Calculated properties

Q: What does band alignment (HSE06, as a correction to r2SCAN+rVV10) give for the KSb (101) surface [No. 19] (against: water)?
A: The band-edge margin for hydrogen production at pH 7 with the HSE06 hybrid functional is 2.38 eV, the band-edge overpotential for oxygen evolution χ(O₂) at pH 7 (HSE06) is -2.43 eV and the lesser of the available HER and OER overpotentials in neutral water at the HSE06 level is -2.43 eV.